| compound | symmetry | theory | modulus of rigidity (Hill average) [GPa] | modulus of elasticity (Hill average) [GPa] | stiffness matrix element C11 [GPa] | stiffness matrix element C12 [GPa] | stiffness matrix element C13 [GPa] | stiffness matrix element C33 [GPa] |
|---|---|---|---|---|---|---|---|---|
| MoPd₈ | I4/mmm, tetragonal | MEAM (force field) | 55.82 | 153.8 | 302.8 | 139.1 | 187.9 | 250.2 |